Computed values

| crystal | system | functional | remark | relative energy with respect to the bulk rutile phase (P42/mnm) [meV per cation] |
|---|---|---|---|---|
| free-standing rutile (P42/mnm) TiO2(101) slab with 6 cation layers | relaxed in-plane lattice parameters, as-cut surface areas, clean surfaces | HSE06 on r2SCAN+rVV10 geometries | not checked against measurements; these methods wrongly put other TiO2 phases below rutile | 290.0 |